DFT results

optB88-vdW//rev-vdW-DF2 gives the fragmentation of surface-bound SiH3N(CH3)2 into N(CH3)2 and SiH3 adsorbates on Si-terminated Mo3Si(110) after preadsorption of 16.3 × 10¹⁴ O atoms/cm² (slab area 1.35 × 10⁻¹⁴ cm² per cell) (remark: the same calculation in rev-vdW-DF2 missed its lab check on clean surfaces' barriers; the surface itself rearranges; the layer rearranges into a lower form than its reference; it may split as it lands; the barrier may be too high, as the path starts above the reactants' lowest state; counts from the reactant's rearranged layer; the top may be too high, as its layer is in a higher form than the reactant's; the search may have missed a lower arrangement of the layer; may include a further rebuilding of the surface) an activation barrier relative to the adsorbed reactant of 2.46 eV.
PBEsol on HSE06 geometries gives C on N's site next to Zr on Al's site in wurtzite AlN (P63mc) (charge +1, spin 1/2, about C3v symmetry, nucleus: Al with 4 N at 1.89 Å, 4.26 Å from the atom with the most spin, mean of 6 alike) (remark: the isotropic part lacks core polarization) an a_iso(²⁷Al) of 0.24 MHz and a ²⁷Al anisotropic hyperfine constant b (A∥ = a + 2b) of 0.69 MHz.
HSE06 gives interstitial C near the interface of Al2O3 on 4H-SiC(0001) (3.6 Å into the 4H-SiC from interface 2, the C face, (000-1), of 4H-SiC against Al2O3, bonded to 1 C + 3 Si at charge +2, bonded to 1 C + 3 Si at charge -2) (remark: one site in one model) a total spin magnetic moment (q = 0) of 0.00 Bohr magnetons, a d(C–C), shortest bond of the C atom, q = 0 of 1.386 Å and an intrinsic atomic orbital (IAO) partial charge of C in charge state 0 of -0.73 e.
RPBE//rev-vdW-DF2 predicts that the dissociation of adsorbed CH3CH2CH2 into adsorbed CH3CHCH2 and H on the Co/Si-terminated CoSi2(110) surface (remark: not checked against measurements) has a reaction energy at infinite separation of the adsorbed species of 0.00 eV.